Calculated properties

1. Mg2CuAg in P4/mmm, neutral Cu vacancy: r²SCAN total magnetic moment change ΔM upon vacancy formation 0.00 μ_B
2. tetragonal BeCu2SiTe4 in I-42m, no spin: r²SCAN volume 25 Å³ per atom